| crystal | functional | energy from the start [eV] |
|---|---|---|
| Si: the Si(001) surface with 1 B, 1 Cl and 2 H added, structure 9fad98 | PBEsol | -2.71 |